Q: What does RPBE give for intermetallic NaLi<sub>4</sub>(001) (I4/mmm)?
A: The RPBE adsorption energy of H is -0.36 eV.

Task: estimate the RPBE result for intermetallic V<sub>3</sub>Zn<sub>2</sub>Ga<sub>2</sub>Al<sub>5</sub>(001) (P4/mmm).
Answer: RPBE adsorption energy of H -0.06 eV